Computed values

* gate stack of 2 nm HfO2 on 1.25 nm SiO2 with isolated Zr dopants in the HfO2: HSE06 trap levels in a multiphonon trap-assisted tunnelling and Tsu-Esaki device model base-10 logarithm of the gate leakage current density in A·cm⁻² -2.74
* Hf4Ga2C3 (space group R-3m), (0001) surface: RPBE H adsorption energy (RPBE) -0.09 eV, N adsorption energy (RPBE) -0.25 eV, DFT-RPBE ΔΔE_ads(H − N) 0.16 eV
* silver (100) with two NiO layers and a top MgO layer under 2% compression: VASP (PBE+U) electron work function 2.99 eV, ordering energy E_order 54.4 meV, separation work 0.410 J/m2
* HfCuGe2 (space group P4/nmm): r2SCAN meta-GGA volume per atom 16 Å³ per atom